Simulation summary

A neutral barium vacancy defect (site 2 of 2) in Ba3Hf2ZrO9 (No. 164) (45-atom cell) was studied in HLE16, where its M_tot per cell equals 2 μB and its max. atomic spin moment ms equals 0.132 μB.

Within HSE06, the (0001) Ir2In3 surface (No. 164) (5.5 Å film) (remark: doubtful) is found to have an average DOS within approximately ±0.2 eV of the Fermi level of 0.455 states/eV per atom.

Within BLYP, the (0 1 0) IrPtGe2 surface (No. 11) (7.4 Å film) (remark: doubtful: it includes the strain energy of another functional's geometry) is found to have a γ_surf of 0.86 J m⁻².

Within PBEsol, selenium on the oxygen site (site 3 of 3) in La3SnO3 (No. 2) (1 in 12) (remark: doubtful) is found to have an average DOS within approximately ±0.4 eV of the Fermi level of 0.238 states/eV per atom.